DFT results

* Mg5S4Se [Imm2]: TPSS direction-averaged hole mass m_h (harmonic mean) 0.814 m₀
* ordered SrHf0.5Ti0.5O3 [I4/m]: r2SCAN (remark: doubtful) direction-averaged hole mass m_h (harmonic mean) 1.994 m₀